Calculations on a surface O atom (bonded to Si, and to Mn of the adsorbate; accepting an H bond from O; 0.4 Å below the adsorbate-free surface's top heavy atom) beside the adsorbed product of the step O-H* + MnCp2 → O-Mn(C5H5)* + CpH on hydroxylated α-cristobalite SiO₂(101) (single silanols, 4.9 OH/nm²) (θ = 0.61 nm⁻²) with HSE06 ΔSCF on r²SCAN+rVV10 geometries (remark: its lab check passed, but had no case like this; the product may have lower forms) yield an E_B(O 1s) (adsorbate-free surface E_vac = 0, calibrated to one experimental line) of 536.16 eV and an E_B(O 1s) − E_B(substrate O 1s) of -1.79 eV.

Calculations on a surface O atom (bonded to 3 Hf; 4.7 Å below the adsorbate-free surface's top heavy atom; one of 2 alike) beside intact adsorbed TaCl5 on surface-fluorinated (-111)-oriented monoclinic HfO₂ (fluorine areal density 18.3 nm⁻²) (θ = 0.76 nm⁻²) with PBEsol ΔSCF on r²SCAN+rVV10 geometries (remark: its lab check passed, but had no case like this; the surface is metastable, as it has a lower form; partly dissociated, with a bond stretched by over 18%; a bond of the surface opens) yield an E_B(O 1s) (adsorbate-free surface E_vac = 0, calibrated to one experimental line) of 537.39 eV and an E_B(O 1s) − E_B(substrate O 1s) of -0.44 eV.